DFT results

formula, space group, system, method, remark, result
single S atom inserted into amorphous WN, -, mean of the model structures, DFT (r2SCAN), "not checked against measurements; the glass itself settled at a site, which makes this unsure; a most stable site has a host atom moved to another place, and a lower one may have been missed; a learned potential made the glass", zero-point correction to the solution energy at the most stable site (from triplet S2 gas) 0.04 eV
C_O with added H near the a-HfO2/a-InGa3Zn2O8 interface, -, 6.8 angstroms inside the InGa3Zn2O8 (amorphous) from interface 2, DFT (r2SCAN), one site in one model; the defect moves or rebonds away from this site; an unsure charge correction; the passivant doesn't stay bonded at the defect; includes a wider rearrangement of the stack; not checked against measurements, "energy released on binding a free H atom, with the Fermi level at the valence-band maximum of amorphous InGa3Zn2O8 4.42 eV; binding energy of H relative to a free H atom (positive if bound), Fermi level at midgap of amorphous InGa3Zn2O8 3.57 eV; E_bind of H (isolated-atom reference, positive = stable against loss of the atom), EF at the amorphous InGa3Zn2O8 CBM 2.71 eV"
GaN(0001) with OH on 75% and H2O on 25% of the top-layer Ga atoms, -, "reaction O-H* + Ti(NMe2)4 → O-Ti(NMe2)3* + HNMe2 (first ligand exchange), 1.05 nm² supercell", ωB97M-V//r²SCAN+rVV10, not checked against measurements; other bonds change too; the polar slab has an unscreened field, "E(separated products) − E(separated reactants) -2.74 eV; pre-desorption reaction energy, from separated reactants to adsorbed products -1.48 eV"
"hydrogen interstitial defect in a-In-Al-O, In/Al = 2/1", -, -, hybrid DFT (HSE06), "a learned potential made the glass; not checked against measurements; some of its traps are shallow in r2SCAN, and may ionise in a larger cell", SD over sites of E(OH beside 2 trapped e⁻) − E(hydride) at q = -1 0.45 eV
amorphous In-Ga-Zn oxide (In:Ga:Zn = 2:1:3), -, "O atom (bonded to 1 Ga and 3 Zn; 3.84 Å from the defect) at interstitial H (charge +1; as a hydroxyl; nearest metals Zn at 2.6 Å, Ga at 2.8 Å, In at 2.8 Å, In at 2.8 Å and Ga at 2.9 Å)", LAK on r²SCAN geometries, such values missed their lab check; a learned potential made the glass; includes a lasting rearrangement of the glass, NQCC C_Q for ¹⁷O -3.67 MHz
monoclinic Ga2O3, -, "Se incorporated on the O sublattice (Se_O), q = +1, S = 1/2, 3-fold coordinated O site with a mean Ga–O distance of 1.91 Å, approximate C1 symmetry", DD-PBE0 on HSE06 geometries, this charge is never the stable one, total gallium spin population 0.05 electrons; total oxygen spin population 0.39 electrons; total selenium spin population 0.56 electrons
α-quartz SiO2, P3221, "F on O's site next to interstitial H, net spin 0 μB at charge +2 and 1 μB at charge +1, in a metastable form at charge +1", DFT (r2SCAN), one charge is never the lowest (negative U); the pair isn't bound at some charges; such values missed their lab check, "E(q = +2, Req of q = +1) − E(q = +2, Req of q = +2) 2.79 eV"
hafnon (HfSiO4), -, "vanadium incorporated on the Hf sublattice, overall spin moment 2 μB when the defect charge is -1, 3 μB when it is -2", hybrid DFT (HSE06), such values missed their lab check, "E(q = -1, Req of q = -2) − E(q = -1, Req of q = -1) 1.17 eV; Huang–Rhys S of the final charge state -1 after a vertical transition at the geometry of charge state -2 26; ħΩ (charge -1, -1/-2 configuration coordinate) 39 meV; E(q = -2, Req of q = -1) − E(q = -2, Req of q = -2) 1.33 eV; Huang–Rhys S of the final charge state -2 after a vertical transition at the geometry of charge state -1 32; ħΩ (charge -2, -1/-2 configuration coordinate) 36 meV"
amorphous In-Ga-Zn-O (In:Ga:Zn = 3:2:1), -, O atom (of those within 4 Å) whose 1s level changes most at interstitial H (charge -1), DFT (r2SCAN), such values missed their lab check; a learned potential made the glass; some sites aren't minima in HSE06; some sites include a lasting rearrangement of the glass; most sites probably have a lower form, "mean magnitude of the ¹⁷O quadrupolar coupling constant C_Q over 32 sites 3.48 MHz; lower end of the range of ¹⁷O C_Q magnitudes across 32 sites 1.27 MHz; largest absolute ¹⁷O NQCC (C_Q) of 32 oxygen sites 6.87 MHz; site-to-site variation in the absolute ¹⁷O quadrupole coupling constant C_Q (1σ, 32 sites) 1.51 MHz; unsigned ¹⁷O QCC (C_Q), avg. of the 7 O(2 In, 1 Ga) sites 5.12 MHz; unsigned ¹⁷O QCC (C_Q), avg. of the 5 O(2 In, 2 Ga) sites 2.73 MHz"
HBr adsorbed on bare 4H-SiC(11-20), -, "coverage 0.93 per nm², reacted: split into Br (on Si) and H (on C), 1 Br-H bond opened", ωB97M-V//r²SCAN+rVV10, the same calculation in r2SCAN+rVV10 missed its lab check; other products may be lower, "energy of reactive adsorption from the gas phase, negative for exothermic adsorption -3.29 eV"
hexagonal La2O3, -, "Ge incorporated on the La sublattice adjacent to Ge incorporated on the La sublattice (Ge_La–Ge_La), charge -1, spin 1/2, about C1 symmetry, nucleus: O with 1 Ge at 1.78 Å and 2 La at 2.42 to 2.59 Å, 1.78 Å from the atom with the most spin", r²SCAN on HSE06 geometries, this charge is never the stable one, eQV_zz/h at the ¹⁷O nucleus -5.11 MHz; spin-up minus spin-down electron count in the atom's Voronoi cell 0.107 electrons
the reaction Ir(acac)(CO)2* → Ir(CO)2* + acac* on Ir(211) precovered with 1.6 acac per nm², -, "1.82 nm² cell, acac: acetylacetonate", harmonic transition-state theory on r²SCAN+rVV10//rev-vdW-DF2, "the same calculation in rev-vdW-DF2 missed its lab check on clean surfaces' barriers; the layer has a lower arrangement that the search missed; the barrier may be too high, as the path starts above the reactants' lowest state; the layer rearranges into a higher form than its reference, and a lower one may exist; the search may have missed a lower arrangement of the layer; may be too fast, as any rise to the separated fragments isn't counted", "log₁₀ of the reaction probability per gas-surface collision at 300 °C, without blocking by the layer 0.0"
reaction Cu(hfac)(vtms)* → Cu(CF3C(O)CC(CF3)O)(vtms)* + H* on Al-terminated θ-CuAl2(001) precovered with 21.9 Cu per nm², -, "1.83 nm² cell, hfac: hexafluoroacetylacetonate, vtms: vinyltrimethylsilane, SiC5H12", rev-vdW-DF2, "the surface itself rearranges; counts from the reactant's rearranged layer; the top may be too high, as its layer is in a higher form than the reactant's; the layer is metastable", "dTS(C-H), breaking bond 1.43 Å; imaginary frequency of the transition state (magnitude, rigid slab) 863 1/cm; net Bader charge of the adsorbate at the transition state -0.76 e; ZPE difference between transition state and initial state -0.17 eV"
C1 Zr1, Fm-3m, W diffusing interstitially, PBEsol on r²SCAN geometries, not checked against measurements, 3D migration barrier 1.03 eV; dissolution energy of W at the rate-limiting saddle point (reference: bulk tungsten) 10.00 eV
m-HfO2(-111) chlorinated to 9.2 Cl per nm², -, "ligand transfer Cl* + Al(CH3)3 → CH3* + AlCl(CH3)2, which hands CH3 to a top Hf atom (originally bonded to 4 O and 3 Cl), 1.31 nm² supercell", r²SCAN+rVV10, a far lower form of the product probably exists; includes the strain of a crowded layer, d(C–Hf) of the new bond in the product 2.39 Å
amorphous In-Ga-Zn oxide (In:Ga:Zn = 5:1:3), -, "O atom (neighbours Zn at 1.95 Å (which has 4 O), In at 2.10 Å (5 O), In at 2.20 Å (5 O), In at 2.37 Å (6 O); 1.8 Å from the defect) at an O vacancy (charge +2; the missing O was bonded to 2 In and 2 Zn; nearest metals Zn at 1.8 Å, Zn at 2.0 Å, In at 2.4 Å, In at 2.4 Å and Ga at 3.1 Å)", LAK ΔSCF on r²SCAN geometries, "not checked against measurements; a learned potential made the glass; includes a lasting rearrangement of the glass; without the cell's charged background, about 0.2 eV higher per unit of positive charge", O 1s binding energy relative to the average for oxygen in the defect-free film 0.18 eV